PET-OMat-S (machine-learned potential) predicts that HfIr2Ti2Zr (space group Imm2, no. 44) (1 + 1 superlattice) has a bulk modulus of 172 GPa.